First-principles data

| compound | space group | system | method | remark | max. displacement of host atoms [Å] |
|---|---|---|---|---|---|
| InGa2Al3N6 | P3m1 | neutral Al interstitial, 48-atom cell | GGA-PBE | - | 0.328 |
| wurtzite ZnO | P63mc | neutral Cu interstitial, 36-atom cell | GGA-PBEsol | - | 1.093 |
| ordered Hf₀.₇₅Zr₀.₂₅O₂ | I4̄2m | V(O)× center (next to 2 Hf), 24 atoms per supercell | GGA-PBEsol | - | 0.109 |
| Cs2SnCl6 | Fm-3m | neutral H interstitial, 36-atom cell | LDA | - | 0.401 |
| HfNCl | R-3m | neutral Hf interstitial, under +1.6% of biaxial strain in the (0001) plane (on the ordered crystal's own axes), 24-atom cell | PBE+D3(BJ) | - | 0.167 |
| alumotantite (TaAlO₄) | - | Hᵢ× center, 48 atoms per supercell | r²SCAN | - | 0.198 |
| Ga₃BAs₄ | P4̄3m | Bᵢ× center, 32 atoms per supercell | GGA-PBE | - | 0.772 |
| Si₂CGe | P4̄m2 | Fᵢ× center, 32 atoms per supercell | GGA-PBEsol | - | 0.087 |
| HfB₂ | P3̄m1 | Nᵢ× center, 54 atoms per supercell | r²SCAN | - | 0.455 |
| MoWS₂Se₂ | P3m1 | Hᵢ× center, 36 atoms per supercell | r²SCAN+D3(BJ) | - | 0.053 |
| α-NaFeO2-type NaInO2 | R-3m | neutral O interstitial, under +2.4% of biaxial strain in the (0001) plane (on the ordered crystal's own axes), 28-atom cell | GGA-PBE | - | 0.577 |
| β-WP₂ | - | V(P)× center (5-fold site), 36 atoms per supercell | GGA-PBEsol | - | 0.140 |
| α-Ti | P6₃/mmc | Hᵢ× center, 36 atoms per supercell | GGA-PBEsol | - | 0.042 |
| Ti₂AlCuO₆ | R3 | Liᵢ× center, 40 atoms per supercell | GGA-PBEsol | - | 0.384 |
| A15 Nb₃Ge | - | Hᵢ× center, 32 atoms per supercell | GGA-PBE | - | 0.075 |
| spinel Ga₂MgO₄ | - | Oᵢ× center, 28 atoms per supercell | GGA-PBEsol | - | 0.678 |
| SnSb2Te4 | R-3m | neutral Sn interstitial, 28-atom cell | rev-vdW-DF2 | - | 0.299 |
| B₂CS | R3m | Hᵢ× center, 28 atoms per supercell | GGA-PBEsol | - | 0.531 |
| Mg₃H₄Se₅ | P3̄m1 | Cuᵢ× center, 36 atoms per supercell | PBE+D3(BJ) | - | 1.622 |
| Mo₄Ti₃ZrSi₈ | C2 | Zr(Ti)× center (site 1 of 2), 32 atoms per supercell | GGA-PBEsol | - | 0.095 |
| ilmenite-type SnZnO₃ | - | Oᵢ× center, 40 atoms per supercell | GGA-PBE | - | 0.712 |
| ScSb3Se4Te2 | Cm | neutral Sc interstitial, 30-atom cell | PBE+D3(BJ) | - | 0.449 |
| Al₃Tl₃P₃SbAs₂ | P31m | V(As)× center, 36 atoms per supercell | GGA-PBEsol | - | 0.977 |
| ordered Ta₀.₅Nb₀.₅P | Cm | Taᵢ× center, 24 atoms per supercell | r²SCAN | - | 1.517 |
| hexagonal ZnSe | - | Liᵢ× center, 36 atoms per supercell | GGA-PBE | - | 0.131 |
| AlGa₂As₃ | Cm | Cuᵢ× center, biaxial ε_∥ = -1.6% in (101̄0) ({211} in cubic indices), 24 atoms/cell | GGA-PBE | - | 0.141 |
| PtRh₅B₆ | R32 | Bᵢ× center, 24 atoms per supercell | GGA-PBEsol | - | 0.190 |
| zinc-blende CdS | F4̄3m | S(Cd)× center, 32 atoms per supercell | GGA-PBEsol | doubtful | 0.141 |
| CaF2 | Fm-3m | neutral Ca interstitial, 24-atom cell | LDA | - | 0.279 |
| MgCl2 | P42/mnm | neutral Mg interstitial, under -1% of biaxial strain in the (001) plane, 24-atom cell | GGA-PBE | - | 1.745 |
| InScSiGeO₇ | P1 | Geᵢ× center, 33 atoms per supercell | GGA-PBEsol | - | 1.397 |
| CoTe2 | Pnnm | neutral H interstitial, 24-atom cell | GGA-PBEsol | - | 0.186 |